Simulation summary

When NiPd3Fe2 (space group No. 12) is calculated with GGA-PBEsol, the unit-cell parameter a is 8.245 Å, the lattice constant b is 3.776 Å, the lattice parameter c is 5.266 Å, the crystal density is 10.35 g/cm^3, the average nearest-neighbour interatomic distance is 2.610 Å and the angle between the a and c axes of the conventional cell is 106.7 degrees.

When Sn2InPd3Sb6 (space group No. 148) is calculated with PBEsol+DMFT, the theoretical E_g is 0.0 eV.

When Fe2P-type palladium silicide (-2% biaxial strain in the (11-20) plane) is calculated with PET-OMAD-S (machine-learned potential), the strain energy is 5.628 meV per atom and the mean biaxial stress (tension positive) is -3.234 GPa.

We ran GGA-PBEsol on Mo2BaO4 (space group No. 74) and found that its largest on-site spin moment is 1.744 Bohr magnetons.

When Pb2NbTiAs2 (space group No. 99) is calculated with HSE, the lowest ω_opt(Γ) (< 0 if imaginary) is -38.79 cm-1.

We ran SevenNet-0 (machine-learned potential) on NbNi7 (space group Fm-3m) and found that its cell volume per atom is 12 Å^3/atom.

We ran PBEsol+DMFT on AgRu7 (space group No. 42) (on the lattice of Co7Ag) and found that its largest screened d-shell local moment in the paramagnetic phase is 0.092 Bohr magnetons, its largest equal-time local magnetic moment of any d shell is 1.526 Bohr magnetons and its mass enhancement factor is 1.147.

We ran DFT-LDA on Pt2TaLi (space group No. 123) (remark: doubtful) and found that its mean Fermi speed is 5.947 10⁵ m/s.

When ZnHf5 (space group No. 123) is calculated with DFT-LDA, the D(E) averaged from about 0.2 eV below to about 0.2 eV above E_F is 1.181 states/eV per atom.

We ran rVV10 on C18H12N4 (space group No. 2) (-1.5% biaxial strain in the (001) plane) and found that its theoretical E_g is 1.4 eV.

When PtCo4Mn (space group No. 10) is calculated with N12, the net magnetization is 1.7 μ_B/atom.

We ran TM on CrTiBr5 (space group Immm) and found that its net magnetization is 0.7 μ_B/atom.